1. Cu5Au4 in I4/mmm, (110) surface: r2SCAN surface energy σ 1.06 J/m^2